[r2SCAN+rVV10] compacted amorphous SiO2, reaction Si-O + H2O → Si-OH + H-O of one molecule with one Si-O bond, lowest-lying among such bonds considered (remark: this method missed its lab check on reaction energies; the glass is a bond-switching model): reaction energy (from the free gas and the empty glass, negative if favourable) = -0.90 eV
[r2SCAN+rVV10//rev-vdW-DF2] bond scission of adsorbed SiCl3N(CH3)2 that gives N(CH3)2* and SiCl3* on the Si-terminated (110) surface of Mo5Si3 (remark: not checked against measurements): reaction energy (each species adsorbed separately) = -1.23 eV
[RPBE//rev-vdW-DF2] the reaction CH3N(CH2)CH3* → CH3N(CH2)CH2* + H* on Mo(110) (remark: not checked against measurements): reaction energy (each species adsorbed separately) = -0.33 eV
[rev-vdW-DF2] dissociation of adsorbed RuF4 into RuF3* and F* on Al-terminated RuAl(100) (remark: this method puts whole depositions too far uphill): reaction energy (each species adsorbed separately) = 0.14 eV
[RPBE//rev-vdW-DF2] elementary step MoO2Cl* + * → MoOCl* + O* on tetragonal MoSi2(112) with Si termination (remark: this method puts whole depositions too far uphill; the surface itself rearranges): reaction energy (each species adsorbed separately) = -0.04 eV
[r2SCAN+rVV10//rev-vdW-DF2] surface reaction NO(ads) → N(ads) + O(ads) on Si-terminated NiSi2(111) (remark: not checked against measurements; the surface itself rearranges): reaction energy (each species adsorbed separately) = -1.30 eV
[r2SCAN on r2SCAN+rVV10 geometries] a-SiN:H ([H] = 20 at.%, cell composition Si44N62H26), reaction Si-H + NH3 → Si-NH2 + H2 of one molecule with one Si-H bond, for a single 1.48 Å bond chosen for its low-energy transition state, bond lengths at the attacked atom Si–H 1.48 Å and Si–N 1.78, 1.81 and 1.82 Å, departing H bound to 1 Si (remark: the same calculation in r2SCAN+rVV10 missed its lab check on reaction energies; the glass is a bond-switching model): reaction energy (from the free gas and the empty glass, with the by-product removed to the gas, negative if favourable) = -0.76 eV
[ωB97M-V//r2SCAN+rVV10] amorphous HfO2 with 6.7 OH per nm², reaction C4H10O3P* + H2O → BuPO3H2 + OH* at a full inhibitor layer of butylphosphonic acid (bound by BuPO3H2 + OH* → PC4H10O3* + H2O; 3.3 per nm²), 1.19 nm² cell (remark: r2SCAN+rVV10 missed its lab check on layers' densities and losses; one patch of a glass that a learned potential made): reaction energy (from the separated reactants to the adsorbed products) = -0.06 eV, reaction energy (from the separated reactants to the separated products) = 2.32 eV, desorption energy of the gaseous product = 2.38 eV
[rev-vdW-DF2] reaction Ru(C2H5)Cp(CO)2* → Ru(cyclo[CCHCHCHCH])(C2H5)(CO)2* + H* on Ru(10-15) (remark: this method puts whole depositions too far uphill): reaction energy (each species adsorbed separately) = -1.56 eV
[rev-vdW-DF2] H2O2 + Cl → OOH + HCl reaction with all species adsorbed on Rh(111) (remark: not checked against measurements; a bond is so stretched that an adsorbate may be little more than its pieces): reaction energy (each species adsorbed separately) = 1.26 eV
[optB88-vdW//rev-vdW-DF2] H2O2(a) → OOH(a) + H(a) on the Cu(111) facet (remark: not checked against measurements): reaction energy (each species adsorbed separately) = -0.10 eV
[RPBE//rev-vdW-DF2] the reaction AlCl4* → AlCl3* + Cl* on Al/Ni-terminated NiAl(110) (remark: this method puts whole depositions too far uphill): reaction energy (each species adsorbed separately) = -0.15 eV
[rev-vdW-DF2] HCOO(a) → CO2(a) + H(a) on the W(110) facet (remark: not checked against measurements): reaction energy (each species adsorbed separately) = -0.17 eV
[RPBE//rev-vdW-DF2] dissociation of adsorbed Ta(C2H5)(CH3)3Cl into Ta(C2H4)(CH3)3Cl* and H* on Al-terminated Al3Ta(110) (remark: this method puts whole depositions too far uphill): reaction energy (each species adsorbed separately) = 0.39 eV
[r2SCAN+rVV10] Zr2Al2O7 in non-crystalline form, reaction Al-O + NH3 → Al-NH2 + H-O of one molecule with one Al-O bond, attack on Al with 5 O ligands, at one bond of length 1.83 Å selected for a low TS, leaving O attached to 2 Al and 1 Zr at 111° and 127° relative to the bond (remark: this method missed its lab check on reaction energies; a learned potential made the glass; other bonds change too; the search is unsure in glasses with a metal; the attacked bond doesn't fully break): reaction energy (from the free gas and the empty glass, negative if favourable) = 0.45 eV
[RPBE//r2SCAN+rVV10] NH2/NH-terminated a-Si3N4 (4.3 NH2 nm⁻², 4.3 NH nm⁻²), etch step (*N)3Si(NH2) + H2O(g) → (*N)3Si(OH) + NH3(g) (H2O replacing NH2), at the silicon atom originally bound to nitrogen at 1.72, 1.75, 1.77 and 1.77 Å, with the 1.72 Å bond being cleaved, 1.16 nm² slab model (remark: not checked against measurements; its edge-sharing tetrahedra may be unusually reactive; one patch of a glass that a learned potential made; one site of one small amorphous model; the surface is metastable, as it has a lower form): reaction energy (from the separated reactants to the separated products) = -0.60 eV, reaction energy (from the separated reactants to the adsorbed products, before desorption) = -0.59 eV, desorption energy of the gaseous product = -0.01 eV
[RPBE//rev-vdW-DF2] AlI3* dissociation to AlI2* + I* on the CoAl(110) surface exposing both Al and Co (remark: this method puts whole depositions too far uphill; an adsorbate has partly split; a bond is so stretched that an adsorbate may be little more than its pieces): reaction energy (each species adsorbed separately) = -0.59 eV
[HSE06-D3(BJ)//r2SCAN+rVV10] Si(100)-(2×1):F with one F on each dimer atom, etch step (*Si)2SiF2 + F(g) → (*Si)SiF3 + *Si• (F• breaking the Si-Si back bond; once the site has reacted with 1 F2), surface area of 1.18 nm² per cell (remark: not checked against measurements; its electronic state is in doubt): reaction energy (from the separated reactants to the product) = -3.86 eV
[rev-vdW-DF2] reaction SiC* → C* + Si* on Ru/Si-terminated CsCl-type RuSi(110) (remark: not checked against measurements): reaction energy (each species adsorbed separately) = 0.24 eV
[r2SCAN+rVV10//rev-vdW-DF2] the reaction CHOH* → CH* + OH* on Ir(211) (remark: not checked against measurements): reaction energy (each species adsorbed separately) = -0.84 eV
[r2SCAN+rVV10] amorphous SiBCN with 8 at.% H (Si28B24N54C8H10 model), reaction B-N + H2O → B-OH + H-N of one molecule with one B-N bond, one site selected for a low TS, d(B–N) = 1.46 Å, neighbors: 2 N + 1 C (attacked B), 1 B + 2 Si (leaving N), angles to the bond at N = 109°, 114° (remark: this method missed its lab check on reaction energies; the glass is a bond-switching model; this glass's gap and easiest reactions may be those of defects; the attacked bond doesn't fully break): reaction energy (from the free gas and the empty glass, negative if favourable) = -0.98 eV
[RPBE//rev-vdW-DF2] dissociation of adsorbed SiHF2 into SiHF* and F* on Si-terminated Mo3Si(110) (remark: not checked against measurements): reaction energy (each species adsorbed separately) = 0.22 eV
[r2SCAN+rVV10] amorphous Al2O3 with 7.2 OH per nm², reaction CF3C2H4SH → C3H4F3S* + H* (by S-H scission), 1.11 nm² cell (remark: not checked against measurements; one patch of a glass that a learned potential made; the slab has a lower form): reaction energy (from the separated reactants to the adsorbed products) = -0.61 eV
[rev-vdW-DF2] bond scission of adsorbed Ta(CH3)2Cl2 that gives Ta(CH3)Cl2* and CH3* on the Si-terminated (10-12) surface of TaSi2 (remark: this method puts whole depositions too far uphill; the surface itself rearranges): reaction energy (each species adsorbed separately) = -1.27 eV